Simulation summary

| Crystal | Space group | System | Method | Result |
|---|---|---|---|---|
| Ca2MgRh4Ge3 | P-4m2 | (101) surface, top layer 2 Ca, then RhGe and, on the other side, top layer MgRh, then RhGe | r2SCAN | average surface formation energy 1.30 J/m²; tensile surface stress averaged over both faces and all in-plane directions 1.1 N/m |
| Heusler YCu2In | Fm-3m | (100) surface, top layer 2 Cu, then YIn and, on the other side, top layer YIn, then 2 Cu | r2SCAN | average surface formation energy 1.33 J/m²; tensile surface stress averaged over both faces and all in-plane directions 1.8 N/m |
| Ti3TaN | Pm-3m | (110) surface, top layer 2 Ti, then TiTaN and, on the other side, top layer TiTaN, then 2 Ti | r2SCAN | average surface formation energy 2.86 J/m²; tensile surface stress averaged over both faces and all in-plane directions 1.5 N/m |
| Ba2Mg3In5 | P-4m2 | (100) surface, ending in BaMgIn3 over BaMg2In2 and, on the other side, ending in BaMg2In2 over BaMgIn3 | r2SCAN | average surface formation energy 0.76 J/m²; tensile surface stress averaged over both faces and all in-plane directions 0.4 N/m |
| CaAlB3O7 | Cmme | (201) surface, top layer O, then 2 B, a half layer of Ca, 2 O and 2 O | r2SCAN | average surface formation energy 1.04 J/m²; energy of filled surface states above the top of the valence band 0.29 eV; depth of empty surface states below the conduction band minimum 0.80 eV; tensile surface stress averaged over both faces and all in-plane directions 1.3 N/m |
| delafossite PdRhO2 | - | (0001) surface, top layer Pd, then O and, on the other side, top layer O, then Rh | r2SCAN | average surface formation energy 1.78 J/m²; tensile surface stress averaged over both faces and all in-plane directions 0.9 N/m |
| Mn2VGe | Fm-3m | (100) surface, top layer 2 Mn, then VGe and, on the other side, top layer VGe, then 2 Mn | r2SCAN | average surface formation energy 1.50 J/m²; tensile surface stress averaged over both faces and all in-plane directions 2.2 N/m |
| Y2Zr3Zn2 | R3m | (10-11) surface, top layer a half layer of Zr, then Y and, on the other side, top layer a half layer of Zr, then Zn and Y | r2SCAN | average surface formation energy 1.57 J/m²; tensile surface stress averaged over both faces and all in-plane directions 1.5 N/m |
| MgNi2O4 | I41/a | (001) surface, top layer 2 O, then 2 Ni and, on the other side, top layer Mg, then 2 O | r2SCAN | average surface formation energy 1.21 J/m²; tensile surface stress averaged over both faces and all in-plane directions 2.6 N/m |
| Sc7Te | Cmcm | (001) surface, ending in ScTe over Sc and, on the other side, ending in Sc over Sc and Sc | r2SCAN | average surface formation energy 1.04 J/m²; tensile surface stress averaged over both faces and all in-plane directions 0.7 N/m |
| Ti4ON3 | Pm-3m | (210) surface, top layer TiN (out of Ti2ON), then Ti2N2 and, on the other side, top layer TiO (out of Ti2ON), then Ti2N2 | r2SCAN | average surface formation energy 2.15 J/m²; tensile surface stress averaged over both faces and all in-plane directions 2.4 N/m |
| Tl3NbSe4 | I-43m | (111) surface, top layer 3 Se, then Tl3Nb and 3 Se and, on the other side, top layer Se, then Se | r2SCAN+rVV10 | average surface formation energy 0.38 J/m²; energy of filled surface states above the top of the valence band 0.38 eV; tensile surface stress averaged over both faces and all in-plane directions 0.4 N/m |
| CaNi4B | P6/mmm | (0001) surface, top layer 3 Ni, then CaB2 and, on the other side, top layer CaNi2, then 3 Ni | r2SCAN | average surface formation energy 1.91 J/m²; tensile surface stress averaged over both faces and all in-plane directions 0.9 N/m |
| BeSiSb2 | I-42d | (001) surface, top layer a half layer of BeSi, then 2 Sb | r2SCAN+rVV10 | average surface formation energy 1.00 J/m²; depth of empty surface states below the conduction band minimum 0.30 eV; tensile surface stress averaged over both faces and all in-plane directions 1.2 N/m |
| Ti3NbN4 | Pm-3m | (210) surface, top layer NbN (out of TiNbN2), then Ti2N2 and, on the other side, top layer TiN (out of TiNbN2), then Ti2N2 | r2SCAN | average surface formation energy 2.24 J/m²; tensile surface stress averaged over both faces and all in-plane directions 2.2 N/m |
| WMoFeB2 | Imm2 | (001) surface, top layer FeB2, then Mo and, on the other side, top layer W, then Mo | r2SCAN | average surface formation energy 3.53 J/m²; tensile surface stress averaged over both faces and all in-plane directions 2.9 N/m |
| MgPd5 | Cmmm | (001) surface, top layer MgPd2, then 3 Pd and, on the other side, top layer 3 Pd, then MgPd2 | r2SCAN | average surface formation energy 1.65 J/m²; tensile surface stress averaged over both faces and all in-plane directions 1.8 N/m |
| BaSrGa3 | Cmcm | (170) surface, top layer Ga (out of BaGa), then Ba (out of BaGa), Ga, Ga, Ga (out of BaGa), Sr, Ba (out of BaGa) and Ga and, on the other side, top layer Ga (out of BaGa), then Sr, Ba (out of BaGa), Ga, Ga, Ga (out of BaGa), Sr, Sr, Ba (out of BaGa) and Ga | r2SCAN | average surface formation energy 0.71 J/m²; tensile surface stress averaged over both faces and all in-plane directions 0.2 N/m |
| Y4CON2 | I4/mmm | (101) surface, top layer YO, then YN and, on the other side, top layer YN, then YC | r2SCAN | average surface formation energy 1.63 J/m²; tensile surface stress averaged over both faces and all in-plane directions 0.4 N/m |
| Fe6GeSi | P4/mmm | (101) surface, top layer a half layer of Fe, then GeSi, 2 Fe and 2 Fe and, on the other side, top layer a half layer of Fe, then 2 Fe, 2 Fe and GeSi | r2SCAN | average surface formation energy 2.12 J/m²; tensile surface stress averaged over both faces and all in-plane directions 2.0 N/m |
| Sr4YIn5 | P4/mmm | (100) surface, ending in Sr4Y over 5 In and, on the other side, ending in 5 In over Sr4Y | r2SCAN | average surface formation energy 0.88 J/m²; tensile surface stress averaged over both faces and all in-plane directions 0.3 N/m |
| MnPd4 | I4/m | (110) surface, top layer a half layer of Pd, then Mn and, on the other side, top layer a half layer of Pd, then Pd, Pd and Pd | r2SCAN | average surface formation energy 1.86 J/m²; tensile surface stress averaged over both faces and all in-plane directions 1.6 N/m |
| HgZn2Se3 | Cc | (33-1) surface, top layer Se, then HgZn2Se2 and, on the other side, top layer HgZn2Se2, then Se | r2SCAN+rVV10 | average surface formation energy 0.46 J/m²; tensile surface stress averaged over both faces and all in-plane directions 0.3 N/m |
| sarabauite (CaSb10O10S6) | - | (100) surface, top layer Sb, then 2 S and, on the other side, top layer Sb, then O | r2SCAN | average surface formation energy 0.21 J/m²; tensile surface stress averaged over both faces and all in-plane directions -0.1 N/m |
| Ti4GeSi7 | I212121 | (312) surface, top layer Ti2Si4, then Ti2GeSi3 and, on the other side, top layer Ti2GeSi3, then Ti2Si4 | r2SCAN | average surface formation energy 1.76 J/m²; tensile surface stress averaged over both faces and all in-plane directions 1.1 N/m |
| heazlewoodite (Ni3S2) | - | (01-12) surface, top layer Ni, then 2 S and, on the other side, top layer Ni, then Ni and 2 S | r2SCAN | average surface formation energy 1.09 J/m²; tensile surface stress averaged over both faces and all in-plane directions 0.7 N/m |
| Zr6CN | P-31c | (2-1-12) surface, top layer 2 Zr, then Zr and, on the other side, top layer C, then 2 Zr | r2SCAN | average surface formation energy 1.89 J/m²; tensile surface stress averaged over both faces and all in-plane directions 1.0 N/m |
| Ca3Ni4Si4 | I-43m | (100) surface, top layer a half layer of Ca, then 2 Ni | r2SCAN | average surface formation energy 1.36 J/m²; tensile surface stress averaged over both faces and all in-plane directions 0.9 N/m |
| CuAu-I-type Ga2SbAs | - | (100) surface, top layer GaSb, then GaAs and, on the other side, top layer GaAs, then GaSb | r2SCAN+rVV10 | average surface formation energy 0.72 J/m²; tensile surface stress averaged over both faces and all in-plane directions 0.5 N/m |
| TiRuSi | Ima2 | (110) surface, top layer Ru, then Si and, on the other side, top layer Ti, then Ru, Ti and RuSi | r2SCAN | average surface formation energy 2.56 J/m²; tensile surface stress averaged over both faces and all in-plane directions 0.4 N/m |
| NdNi4Cd | F-43m | (100) surface, top layer 2 Ni, then Nd and, on the other side, top layer Cd, then 2 Ni | r2SCAN | average surface formation energy 1.75 J/m²; tensile surface stress averaged over both faces and all in-plane directions 1.3 N/m |
| AgTaO3 | R3c | (01-18) surface, top layer O, then AgTaO | r2SCAN | average surface formation energy 1.01 J/m²; tensile surface stress averaged over both faces and all in-plane directions 1.2 N/m |